hydroxylated α-cristobalite SiO2(101) (single silanols, 4.9 OH/nm²), band of the rock of CH3 bonded to C (mixed with the skeletal bend at CH bonded to two C and O; the 5th highest in wavenumber of 5 such; 2 modes per cell) at the reacting site after the step O-H* + Hf(OiPr)4 → O-Hf(OiPr)3* + iPrOH, supercell cross-section 1.6 nm² / rev-vdW-DF2 (remark: not checked against measurements; the product may have lower forms; less sure, as it couples to atoms that were held) / infrared intensity per cell for polarization perpendicular to the surface: 2.7 km/mol